{"compound": "CuSnSbSe3", "space_group": "P21/m", "system": "(100) surface, 8.1 Å film", "method": "PBEsol", "avg. NN distance rNN [angstrom]": 2.587, "height difference between the highest and lowest nuclei in the film [angstrom]": 6.466, "closest atom–atom distance [angstrom]": 2.441}
{"compound": "tetragonal PdTa", "space_group": "P4/nmm, no. 129", "system": "Ta-site Na (NaTa), 1 in 16", "method": "r²SCAN", "substitutional energy [eV]": 2.1}
{"compound": "tetragonal InAgAu2", "space_group": "I-4m2, no. 119", "system": "(100) facet, 8.2 Å film", "method": "HSE06", "calculated energy gap [eV]": 0.0}
{"compound": "tetragonal Mn2WSi", "space_group": "P4/mmm, no. 123", "system": "neutral vacant W site (VW), 32-atom cell, from the pure elements", "method": "PBEsol", "energy of formation [eV]": 2.8}
{"compound": "tetragonal Pt2Ru", "space_group": "I4/mmm, no. 139", "system": "neutral Ru-on-Pt antisite defect (RuPt), 27-atom cell, Ru-rich", "method": "PBEsol", "energy of formation [eV]": -0.2}
{"compound": "orthorhombic CdZn3Hf2Mg2", "space_group": "Fmmm, no. 69", "method": "PET-OMat-S (machine-learned potential)", "formation energy per atom [eV atom⁻¹]": -0.1}
{"compound": "baddeleyite-type TaNO", "system": "Ta-site Y (YTa), 1 in 8", "method": "HSE06", "unit-cell edge length a [angstrom]": 5.113, "lattice parameter b [angstrom]": 5.146, "c [angstrom]": 5.111, "mean dopant–neighbour distance over the 7 closest atoms [angstrom]": 2.321, "change in cell volume per atom [%]": 4.562}
{"compound": "hexagonal CuCaAs", "space_group": "P-6m2, no. 187", "method": "r2SCAN+rVV10", "remark": "doubtful: it includes the strain energy of another functional's geometry", "formation energy per atom [eV atom⁻¹]": -0.9}
{"compound": "tetragonal AlHf2Ge4", "space_group": "P-4m2, no. 115", "system": "Hf-site Nb (NbHf), 1 in 8", "method": "SG4", "remark": "doubtful: it includes the strain energy of another functional's geometry", "substitutional energy [eV]": 0.5}
{"compound": "monoclinic Ta5Zr3C8", "space_group": "Cm, no. 8", "system": "neutral vacant Ta site (VTa) (site 4 of 5), 48-atom cell", "method": "r²SCAN", "DOS near EF (about ±0.4 eV) [states/eV per atom]": 0.245}
{"compound": "rhombohedral InMg2N", "space_group": "R-3m, no. 166", "system": "neutral vacant Mg site (VMg), 28-atom cell", "method": "r²SCAN", "mean radial shift ⟨Δr⟩ of the defect's first neighbours (negative if inward) [angstrom]": 0.207, "max. displacement of host atoms [angstrom]": 0.221}
{"compound": "delafossite CoPdO2", "system": "Co-site Re (ReCo), 1 in 7", "method": "r²SCAN", "unit-cell edge length a [angstrom]": 2.863, "c [angstrom]": 17.95, "mean dopant–neighbour distance over the 6 closest atoms [angstrom]": 2.000, "change in cell volume per atom [%]": 3.816}
{"compound": "monoclinic Al3In2N5", "space_group": "C2, no. 5", "method": "r2SCAN+D3(BJ)", "volume [Å³ per atom]": 12}
{"compound": "La2BiTe", "space_group": "I41/amd", "system": "(101) surface, 11.6 Å film", "method": "r²SCAN", "surface energy σ [J/m2]": 0.8}
{"compound": "tetragonal Cd2OS", "space_group": "I-42d, no. 122", "system": "(110) facet, 7.7 Å film", "method": "HSE06", "calculated energy gap [eV]": 2.1}
{"compound": "orthorhombic AlLa2Si", "space_group": "Pmc2_1, no. 26", "system": "(010) facet, 18.2 Å film", "method": "PBEsol", "surface energy σ [J/m2]": 1.2}
{"compound": "CaGe2O5", "space_group": "Pbam", "system": "V substituting for Ge (6-fold site), 1 in 8", "method": "r2SCAN+rVV10", "substitutional energy [eV]": -2.4}
{"compound": "monoclinic Al8P2As3Sb3", "space_group": "Cm, no. 8", "system": "neutral vacant Al site (VAl) (site 1 of 8), 32-atom cell, from the pure elements", "method": "HSE06", "remark": "doubtful: it includes the strain energy of another functional's geometry", "energy of formation [eV]": 3.5}
{"compound": "orthorhombic CoNbB2", "space_group": "Pnma, no. 62", "system": "Co-site Zn (ZnCo), 1 in 8", "method": "vdW-DF2", "DOS near EF (about ±0.4 eV) [states/eV per atom]": 0.523}
{"compound": "tetragonal Y2SiSe", "space_group": "I4_1/amd, no. 141", "method": "PBEsol", "DOS near EF (about ±0.2 eV) [states/eV per atom]": 0.216, "VRH shear modulus G [GPa]": 48.31, "Hill-averaged Young's modulus [GPa]": 119.8, "c11 [GPa]": 195.3, "c12 [GPa]": 20.49, "c13 [GPa]": 20.32}
{"compound": "Mo2WTa", "system": "(010) slab, about 9 Å thick (on the ordered crystal's own axes)", "method": "LDA", "electron work function [eV]": 4.9}
{"compound": "trigonal Ga2V3TaC2", "space_group": "P3m1, no. 156", "system": "(11-20) facet, 4.4 Å film", "method": "r²SCAN", "surface energy σ [J/m2]": 2.6}
{"compound": "tetragonal SnZn2Pd4Ge", "space_group": "P4/mmm, no. 123", "system": "Zn-site Cd (CdZn) (8-fold site), 1 in 8", "method": "r²SCAN", "DOS near EF (about ±0.4 eV) [states/eV per atom]": 0.366}
{"compound": "tetragonal BiAg4Ba2As3", "space_group": "P-4m2, no. 115", "method": "MS-PBEl", "remark": "doubtful", "DOS near EF (about ±0.4 eV) [states/eV per atom]": 0.281}
{"compound": "tetragonal ZnLa2Ca", "space_group": "P4mm, no. 99", "method": "PBEsol", "compression modulus [GPa]": 29}
{"compound": "tetragonal Rh6WMg", "space_group": "P4/mmm, no. 123", "system": "Mg-site Al (AlMg), 1 in 4", "method": "r2SCAN+SOC", "DOS near EF (about ±0.4 eV) [states/eV per atom]": 0.765}
{"compound": "WMo3P6As2", "space_group": "Cm", "system": "neutral As-on-Mo antisite (site 3 of 3), 36-atom cell", "method": "r2SCAN-L", "DOS near EF (about ±0.4 eV) [states/eV per atom]": 0.237}
{"compound": "tetragonal ZnRhIrTa", "space_group": "I-4m2, no. 119", "method": "r²SCAN", "unit-cell edge length a [angstrom]": 4.102, "c [angstrom]": 6.972}
{"compound": "V3Mo3Sb2", "space_group": "R32", "system": "(10-10) surface, 4.1 Å film", "method": "HSE06", "electron work function [eV]": 4.1}
{"compound": "LaPtGa2Al", "space_group": "Imm2", "system": "(100) surface, 8.5 Å film", "method": "rev-vdW-DF2", "remark": "doubtful", "DOS near EF (about ±0.2 eV) [states/eV per atom]": 0.621}
{"compound": "tetragonal Al4Ir5W", "space_group": "P4/mmm, no. 123", "method": "PBEsol", "volume [Å³ per atom]": 14}
{"compound": "tetragonal PtRh4", "space_group": "I4/m, no. 87", "system": "(110) facet, 8.5 Å film", "method": "r2SCAN+SOC", "electron work function [eV]": 4.7}